DFT results

HSE06 gives an N dangling bond (backed by two Si) near the interface of SiO2 on Si3N4 (model 2) (depth in a-Si3N4 = 1.2 Å, relative to interface 2) (remark: one site in one model; the glass itself may hold the carrier; this method missed its lab check; includes rebonding) a vertical charge transition level above the VBM of amorphous Si3N4 (charge +1 → 0) of 3.97 eV, an E_relax after vertical transition (+1 → 0) of 3.86 eV and a mass-weighted distortion ΔQ (+1/0) of 3.2 amu^½ Å.